- LaAuZn2 [R3m]: MACE-MPA-0 (machine-learned potential) volume 22.2 Å³/atom
- Ba$_2$ZrPbO$_6$ [Fm$\bar{3}$m, #225], uniaxial [111] strain of +0.5%: WC volume 15.1 Å³/atom